the transition state for the gas-phase protolysis reaction MoO₂Br₂ + CH₃CH₂OH → MoO₂(CH₃CH₂O)Br + HBr (singlet-state reaction) was studied in ωB97X-D3(BJ), where its abs(ν_imag) equals 661 1/cm and its Hirshfeld fragment charge (first reactant) equals -0.08 e. Within r2SCAN, a Ga atom (bonded to 4 O; 3.91 Å from the defect) at interstitial H (charge -1; as H on metal; nearest metals In at 1.8 Å, In at 2.0 Å, In at 2.1 Å, Ga at 3.2 Å and In at 3.5 Å) in amorphous In-Ga-O with In:Ga = 2:1 (remark: such values missed their lab check; a learned potential made the glass; usually not the lowest form at this charge) is found to have a C_Q(⁷¹Ga) of 24.2 MHz and a quadrupole asymmetry parameter η of 0.40. Within r2SCAN on HSE06 geometries, Ca_Hf–W_Hf in m-HfO₂ (charge -2, spin 1, about C1 symmetry, nucleus: O with 2 Hf at 2.04 to 2.09 Å and 1 W at 2.07 Å, 2.07 Å from the atom with the most spin) (remark: in a test radical the isotropic part was over 25% off the all-electron value) is found to have a Fermi contact hyperfine coupling a_iso of ¹⁷O of -1.97 MHz and a uniaxial hyperfine constant b of the oxygen-17 nucleus (A∥ = a + 2b) of -2.48 MHz. Zr(NMe2)4 adsorbed on fluorinated anatase TiO2(101), with 5.2 terminal F and 5.2 bridging F per nm² (coverage 0.86 per nm², reacted: ZrC8H24N4F (with F from the surface, on F and Ti)) was studied in rev-vdW-DF2//r2SCAN+rVV10 (remark: not checked against measurements; other products may be lower), where its energy of reactive adsorption from the gas phase, negative for exothermic adsorption equals -1.74 eV. C_Si–Liᵢ in low quartz (SiO₂) (charge 0, spin 1/2, about C1 symmetry, nucleus: O with 1 C at 1.32 Å and 1 Si at 1.61 Å, 1.32 Å from the atom with the most spin) was studied in r2SCAN on HSE06 geometries (remark: in a test radical the isotropic part was over 25% off the all-electron value), where its Fermi contact hyperfine coupling a_iso of ¹⁷O equals -61.9 MHz and its uniaxial hyperfine constant b of the oxygen-17 nucleus (A∥ = a + 2b) equals -16.3 MHz. the transition state of the gas-phase reaction Hf(MeCp)2(CH3)2 + SiH(NH2)3 → HfH(MeCp)(CH3)2 + Si(NH2)3(cyclo[C(CH3)CHCHCHCH]) (singlet path; second reactant: a molecular model of a hydride on nitride; surface modeled: silicon nitride) was studied in ωB97X-D3(BJ) (remark: another of the model's groups binds in the highest saddle, which may lie too low), where its Si···C separation in the nascent bond equals 2.18 Å and its MBO of the forming Si–C bond equals 0.62. Within r2SCAN, an O atom (bonded to 1 Ga and 3 Zn; 3.80 Å from the defect) at an O vacancy (charge +2; the missing O was bonded to 1 Ga and 2 Zn; nearest metals Zn at 2.3 Å, Zn at 2.4 Å, Ga at 2.5 Å, Zn at 2.9 Å and Ga at 3.0 Å) in In-Ga-Zn oxide (amorphous, 1:3:6 metal atomic ratio) (remark: not checked against measurements; a learned potential made the glass; without the cell's charged background, about 0.2 eV higher per unit of positive charge; with the core hole its sign may differ) is found to have an initial-state O 1s binding energy relative to the average for oxygen in the defect-free film of 0.20 eV and an initial-state O 1s core-level shift (CLS) from the same atom's binding energy in the pristine structure of 0.04 eV. Within LAK + Landauer transport, Ti at the Σ13 (510)[001] symmetric tilt grain boundary in fcc Al (substituting for Al, 0.82 solute atoms per nm²) (remark: the same calculation in r2SCAN missed its lab check on pure metals' clean boundaries; may not be converged) is found to have a ΔRA relative to the clean boundary of 0.079 fΩ m², a resistance–area product (RA) of 0.384 fΩ m², a mean electron reflectivity of 35.4 % and a Landauer–Büttiker conductance per unit area of 0.9229 ×10¹⁵ S/m². Within RPBE on r2SCAN+rVV10 geometries, a shorted capacitor of polar (Pca21) Hf0.5Zr0.5O2 (001) between Mo(110) electrodes (8 cation planes thick, ordered alloy, bcc Mo strained to fit the film, abrupt single-domain model, polarization counted from cubic fluorite, with W in place of all the outermost cations and 1 O added for each outermost cation at its top interface, polarized away from the top interface) (remark: not checked against measurements; the film became distorted at an interface) is found to have an n-type Schottky barrier shift at the top interface with respect to the stoichiometric case of 0.77 eV. Within transition-state theory on RPBE//r2SCAN+rVV10, the etch step *Zr + *OH + HF(g) + H2O(g) → *Zr-F + H2O(g) + H2O(g) (HF turning OH into H2O, with H2O as the proton's relay) on hydroxylated monoclinic ZrO2(001), with 7.5 bridging OH per nm² (1.07 nm² cell) (remark: not checked against measurements; the barrier may be largely the molecule's release from another site) is found to have a log10 of the elementary-step rate constant in s⁻¹ from the adsorbed state at T = 25 °C of 6.5, a log10 of the elementary-step rate constant in s⁻¹ from the adsorbed state at T = 250 °C of 9.4 and a log10 of the elementary-step rate constant in s⁻¹ from the adsorbed state at T = 600 °C of 10.9. One He atom in borosilicate glass with four B to 15 Si (modelled as Si30B8O72) (at one cell's bottleneck, in a ring of 8 Si, 2 B and 10 O atoms, centred 2.48 Å from the nearest atom of the undisturbed glass, closest contact He to O 2.55 Å) was studied in rev-vdW-DF2 on r2SCAN+rVV10 geometries (remark: not checked against measurements; the glass is a bond-switching model), where its permeation barrier (highest point on the lowest-barrier path through the glass, relative to the free gas) equals 0.10 eV and its activation energy for diffusion, from the most stable site to the top of the easiest path through the glass equals 0.16 eV. Bi_Ga in cubic GaAs (total magnetic moment 1 μB for q = +1 and 0 μB for q = 0) was studied in DD-r2SCAN (remark: such barriers missed their lab check, and real ones can be far lower), where its classical thermal barrier for electron capture from the 1D configuration-coordinate model, starting charge state +1 equals 0.55 eV, its Marcus barrier for electron capture in charge state +1 equals 0.57 eV, its Eb,p (classical, CC diagram, q = 0 before capture) equals 1.28 eV and its activation barrier for capture of a hole at charge 0, Marcus model equals 1.04 eV. Sn_Ga–Fᵢ in wurtzite GaN [P6₃mc] (charge +1, spin 1/2, about C1 symmetry, nucleus: N with 3 Ga at 1.89 to 1.95 Å and 1 F at 2.16 Å, with the most spin) was studied in HSE06, where its integrated p spin density inside the atomic PAW sphere equals 0.543 electrons. Within r2SCAN+rVV10, the reaction O(surface) + 2 HCl(g) → 2 Cl(surface) + H2O(g) on α-Al₂O₃(0001) (initially bare) after replacement of 2.9 O/nm² with 2 Cl per O (1.37 nm² slab cell) (remark: not checked against measurements; a rebuilt layer, which a real surface needn't reach) is found to have a mean energy change of the reaction on going from zero to this coverage of -1.69 eV and a mean differential reaction energy over the coverage step from 0.7 per nm² to this coverage of -1.69 eV. Bᵢ in c-BN (total magnetic moment 0 μB for q = +3 and 1 μB for q = +2) was studied in r2SCAN (remark: one charge is never the lowest (negative U); from an extrapolated curve; such values missed their lab check), where its lattice relaxation energy in charge state +2, starting from the relaxed structure of charge state +3 equals 2.54 eV. the transition state of the gas-phase insertion Ti(CH3)Cl3 + SiF2 → Ti(SiClF2)(CH3)Cl2 (singlet path) was studied in ωB97X-D3(BJ), where its abs(ν_imag) equals 105 1/cm and its Hirshfeld fragment charge (first reactant) equals -0.02 e. a single Pt adatom on 1L-MoTe₂ was studied in transition-state theory on rev-vdW-DF2 with r2SCAN+rVV10's prefactor (remark: the same calculation in r2SCAN+rVV10 missed its lab check on barriers), where its single-path hopping rate in the most favourable direction at 25 °C equals 290 s⁻¹, its single-path hopping rate in the most favourable direction at 100 °C equals 32000 s⁻¹, its single-path hopping rate in the most favourable direction at 250 °C equals 6.7e+06 s⁻¹ and its single-path hopping rate in the most favourable direction at 400 °C equals 1.3e+08 s⁻¹. Ca_Al–Y_Al in wurtzite AlN (charge +1, spin 1, about Cs symmetry, nucleus: Ca with 5 N at 2.19 to 2.69 Å, part of the defect, 2.21 Å from the atom with the most spin) was studied in PBEsol on HSE06 geometries, where its integrated spin magnetization in the atom's Voronoi volume equals 0.090 electrons. Within r2SCAN on HSE06 geometries, Y_Sn in rutile SnO₂ [P4₂/mnm] (charge 0, spin 1/2, about Cs symmetry, nucleus: O with 2 Sn at 2.14 to 2.15 Å and 1 Y at 2.38 Å, with the most spin) is found to have a CQ(¹⁷O) of -8.55 MHz and an integrated spin magnetization in the atom's Voronoi volume of 0.631 electrons. O_N–Si_N in β-Si₃N₄ (charge -1, spin 1/2, on the N site with 3 Si at a mean 1.74 Å and the N site with 3 Si at a mean 1.74 Å, about C1 symmetry, nucleus: N with 3 Si at 1.72 to 1.78 Å, 1.78 Å from the atom with the most spin) was studied in DD-PBE0 on HSE06 geometries, where its ¹⁴N Fermi contact hyperfine constant equals 15.1 MHz, its nitrogen-14 anisotropic hyperfine parameter (A∥ − a)/2 equals 1.80 MHz, its ¹⁴N NQCC equals -2.22 MHz and its integrated spin magnetization in the atom's Voronoi volume equals 0.040 electrons. Within r2SCAN+rVV10, an orthorhombic (Pca2_1) HfO₂(111) ferroelectric capacitor with Ru(0001) electrodes at zero bias (6 cation planes thick, hcp Ru strained to fit the film, abrupt single-domain model, polarization counted from cubic fluorite, with 1/2 O added for each outermost cation at its top interface, polarized away from the top interface, at the interface that the polarization points toward) (remark: not checked against measurements) is found to have an interface distance d from the film's terminal cations to the electrode's first atomic layer of 2.82 Å, a corrugation of the electrode plane nearest the film of 0.16 Å, a Bader charge per unit area of the electrode half nearer the interface of -0.64 e/nm², an average atoms-in-molecules (AIM) charge q(O) of the film's outermost oxygen of -1.27 e and a maximum height of the film's O atoms above its outermost cation plane of 0.81 Å. Ag_Ti in RuTi [Pm3̄m] was studied in r2SCAN (remark: not checked against measurements; may not be converged with the cell's size), where its heat of solution of silver (references: bulk Ag and bulk Ti) equals 2.84 eV. Within HSE06 at r2SCAN's lattice, Ge on C's site next to interstitial C in C [Fd-3m] (charge -1, Cs symmetry, local vibrational mode: the highest of 5 found about its light atoms, mainly a stretch of C-C) (remark: the defect has a further local mode, which wasn't calculated) is found to have a harmonic vibrational frequency of 1862 1/cm. Within rev-vdW-DF2, an ordered monolayer of the phosphonic acid C6H7O3P (R-PO(OH)2 → RPO3H* + ½ H2, R = phenyl) on bare Pd(111) surface (molecular coverage 4.36 nm⁻², 2 per periodic cell) (remark: not checked against measurements; r2SCAN+rVV10's magnetism here may be an artefact) is found to have a substrate workfunction (WF) before SAM deposition of 5.56 eV.